| Crystal | Space group | Case | Theory | Remark | Result |
|---|---|---|---|---|---|
| monoclinic Cd2Zn2Te3Se | C2 | - | r2SCAN+rVV10 and r2SCAN | - | dominant Raman mode frequency 57 cm-1; Raman peak area percent (strongest line) 40; scattering efficiency per unit path length and solid angle of the strongest Raman peak 400 ×10⁻⁹ per cm per sr; Raman scattering efficiency dS/dΩ summed over all modes 1000 ×10⁻⁹ per cm per sr; average electronic dielectric constant 7.46 |
| rhombohedral Na4LiCe3Se8 | R-3m | - | r2SCAN+rVV10 | without LO-TO splitting | maximum zone-center phonon frequency (no LO-TO splitting) 222 cm-1 |
| orthorhombic Sb2O2(SO4) | P21212 | - | r2SCAN+rVV10 and r2SCAN | - | strongest infrared line wavenumber 1106 cm-1; maximum IR mode intensity 1351 km/mol; IR intensity summed over all modes 7779 km/mol; maximum polar LO phonon wavenumber 1187 cm-1 |
| Al2(PO4)(OH)3 | C2/m | electrons | r2SCAN+SOC | - | thermopower S with 1e+18 carriers/cm³ at 900 K -545 uV/K; thermopower S with 1e+19 carriers/cm³ at 900 K -348 uV/K; thermopower S with 1e+20 carriers/cm³ at 900 K -164 uV/K |